DFT results

Q: What does rev-vdW-DF2//r2SCAN+rVV10 give for Mn(EtCp)2 adsorbed on α-cristobalite SiO2(101) with 4.9 single silanols per nm² (coverage 0.61 per nm², intact) (remark: the same calculation in r2SCAN+rVV10 missed its lab check)?
A: The ΔE_ads (negative means binding) is -0.82 eV.

Q: What does vdW-DF2 give for hexafluorobutadiene adsorbed on bare Ru(0001) (molecularly adsorbed at 0.99 per nm²) (remark: the same calculation in r2SCAN+rVV10 missed its lab check)?
A: The ΔE_ads (negative means binding) is -1.48 eV.

Q: What does rev-vdW-DF2 give for MoCl4 on Si/Mo(110) at an Si precoverage of 10.7 atoms/nm² (lateral cell area: 1.12 nm²) (remark: this method missed its lab check on clean surfaces)?
A: The binding energy to the surface (negative if bound) is -2.33 eV.

Q: What does HSE06-D3//r2SCAN+rVV10 give for MoO2Cl2 adsorbed on fluorinated monoclinic HfO2(001) with 7.6 bridging F per nm² (molecularly adsorbed at 0.95 per nm²) (remark: not checked against measurements; partly dissociated, with a bond stretched by over 18%; one of several forms of this termination; the surface is metastable, as it has a lower form)?
A: The ΔE_ads (negative means binding) is -2.28 eV.

Task: estimate the HSE06-D3//r2SCAN+rVV10 result for Hf(OiPr)4 adsorbed on Si(100)-(2×1), with one Cl on each dimer atom (molecularly adsorbed at 0.42 per nm²) (remark: not checked against measurements; counts from the monomer, though the vapour can be largely dimers).
Answer: ΔE_ads (negative means binding) -0.83 eV

Task: estimate the RPBE-D3//r2SCAN+rVV10 result for SiH2(NEt2)2 adsorbed on bare anatase TiO2(101) (molecularly adsorbed at 0.52 per nm²) (remark: not checked against measurements; partly dissociated, with a bond stretched by over 18%; at best metastable, as a reacted form is lower in r2SCAN+rVV10).
Answer: ΔE_ads (negative means binding) -1.12 eV

Task: estimate the HSE06-D3//r2SCAN+rVV10 result for XeF2 adsorbed on Ge(100)-(2×1), with one H on each dimer atom (coverage 0.78 per nm², intact) (remark: not checked against measurements; at best metastable, as a reacted form is lower in r2SCAN+rVV10).
Answer: ΔE_ads (negative means binding) -0.27 eV

Task: estimate the r2SCAN+rVV10 result for B(OEt)3 adsorbed on hydroxylated α-Al2O3(0001), with 15.3 bridging OH per nm² (molecularly adsorbed at 0.73 per nm²) (remark: not checked against measurements).
Answer: ΔE_ads (negative means binding) -1.02 eV

Task: estimate the RPBE//rev-vdW-DF2 result for H2 on acac-precovered Ir(111) (3.1 acac/nm²) (1.61 nm² cell, acac: acetylacetonate) (remark: the same calculation in rev-vdW-DF2 missed its lab check on clean surfaces; an adsorbed state may be short-lived; only a state on top of the layer, and a chemisorbed one may have been missed; it may split as it lands; the layer has a lower arrangement that the search missed; the search may have missed a lower arrangement of the layer).
Answer: binding energy to the surface (negative if bound) 0.06 eV